{"formula": "URu3B2", "sg": "P6/mmm, No. 191", "xc": "r²SCAN", "interband ε2 averaged over 800–2500 nm": 40}
{"formula": "Y3Mg3PtCuGa", "sg": "P-6, No. 174", "xc": "r²SCAN", "imaginary part of the interband dielectric function at 0.5 eV": 54, "imaginary part of the interband dielectric function at 0.75 eV": 52, "imaginary part of the interband dielectric function at 1 eV": 29, "imaginary part of the interband dielectric function at 1.25 eV": 25, "imaginary part of the interband dielectric function at 1.5 eV": 23, "imaginary part of the interband dielectric function at 2 eV": 21}